1. Ca4Mg2CoRh3 [C2]: HISS magnetic moment per atom 0.19 μB/atom
2. Hf5Sn4 [P63/mcm], neutral Sn-on-Hf antisite (14-fold site), 36-atom cell, Hf-rich: r2SCAN formation enthalpy 3.03 eV
3. K4InBr2Cl3 [#12]: vdW-DF2 (remark: doubtful: it includes the strain energy of another functional's geometry) mixing energy relative to K4InBr5 and K4InCl5 in the I4/m structure 5.768 meV per atom
4. LiCa4B3N6 [Im-3m], Si substituting for B, 1 in 6: r²SCAN+rVV10 total spin moment per cell 1 Bohr magnetons, largest atomic spin magnetic moment 0.159 Bohr magnetons
5. PtGaGe [#216], (1 1 0) face, 6.3 Å thick layer: LDA (remark: doubtful) density of states within about 0.2 eV of the Fermi energy 0.341 states/eV per atom
6. WMoSe2Te2 [#8], nanosheet, 2 monolayers: r²SCAN+D3(BJ) electron effective mass 0.49 m_e
7. ZrPd14In [#123], neutral antisite In on the Pd sublattice (In_Pd) (site 3 of 5), 32 atoms per supercell: MS-PBEl density of states within about 0.4 eV of the Fermi energy 0.951 states/eV per atom
8. Cu7Si [#225], As substitutional on Si (As_Si), sublattice concentration 1/4: PBEsol substitution energy 0.76 eV
9. CeNi2P2 [#139], (1 0 0) face, 3.9 Å thick layer: PBEsol magnetic moment per atom 0.21 μB/atom
10. Nb4AuAlC2 [P-6m2]: r2SCAN density of states within about 0.2 eV of the Fermi energy 0.364 states/eV per atom
11. ilmenite-type zinc metagermanate [#148]: PBEsol Hill shear modulus 55.89 GPa, Hill-averaged Young's modulus 152.4 GPa, second-order elastic constant C11 357.9 GPa, second-order elastic constant C12 162.2 GPa, second-order elastic constant C13 101.9 GPa, second-order elastic constant C33 263.6 GPa
12. CuAuSn [F-43m], (110) surface, 8.6 Å film: HSEsol calculated electronic band gap 0.00 eV
13. Hf3ZrTi4Mn4Ru4 [#215]: MACE-MPA-0 (machine-learned potential) formation energy -0.45 eV atom⁻¹
14. MoNiP [#62], (1 1 0) face, 9.2 Å thick layer: HSEsol density of states within about 0.2 eV of the Fermi energy 0.421 states/eV per atom
15. α′-Ag3In, (1 1 1) face, 9.6 Å thick layer: optB86b-vdW (remark: doubtful: it includes the strain energy of another functional's geometry) surface energy σ 0.87 J/m²
16. IrRhCuSi [F-43m], neutral Si vacancy, 32-atom cell, from the pure elements: PET-OMat-S (machine-learned potential) formation enthalpy 3.43 eV